Ca2GeSiN4 in I-4, tetragonal, Al_Si; r²SCAN with HSE06 band edges; unpaired electron count at charge +2 1; unpaired electron count at charge +1 0.00; unpaired electron count at charge 0 1; unpaired electron count at charge -1 0.00
MgCu2SiSe4 in Pmn2_1, orthorhombic, P_Si; r²SCAN with HSE06 band edges; unpaired electron count at charge +1 0.00; unpaired electron count at charge 0 1; unpaired electron count at charge -1 0.00
InScTe3 in Cmc2_1, orthorhombic, Va_In; r²SCAN+rVV10 with HSE06 band edges (remark: further charges may be stable); unpaired electron count at charge +1 0.00; unpaired electron count at charge -1 0.00; unpaired electron count at charge -2 1; unpaired electron count at charge -3 0.00
defect chalcopyrite Al2HgSe4, Va_Hg; r²SCAN with HSE06 band edges (remark: further charges may be stable); unpaired electron count at charge +2 0.00; unpaired electron count at charge -1 1; unpaired electron count at charge -2 0.00